Benchmark for orthorhombic Ca2Sn

Density. Experiment gives 3.47 g/cm³ (single crystal, 273 K). Calculations give 3.51 g/cm³ with r²SCAN+rVV10, 3.41 g/cm³ with HSE06, 3.45 g/cm³ with r²SCAN, 3.437 g/cm³ with PBE and 3.45 g/cm³ with r²SCANh.

Band gap. Measurements give 0.9 eV (PbCl2 type). Calculations give 0.00 eV with PBE+D3(BJ), 0.59 eV with GW (G₀W₀@r²SCAN), 0.31 eV with r²SCAN, 0.00 eV with optB88-vdW, 0.00 eV with rev-vdW-DF2, 0.16 eV with r²SCAN+rVV10, 0.00 eV with PBE, 0.39 eV with HSE06, 0.50 eV with HISS, 0.62 eV with r²SCANh and 0.40 eV with QSGW with the vertex.